Simulation summary

| compound | symmetry | method | energy above the ground-state hull [meV atom⁻¹] | cohesive energy per atom [eV per atom] | calculated density [g/cm3] |
|---|---|---|---|---|---|
| BaZnF$_6$ | No. 166 | r²SCAN | 75 | 3.61 | 4.68 |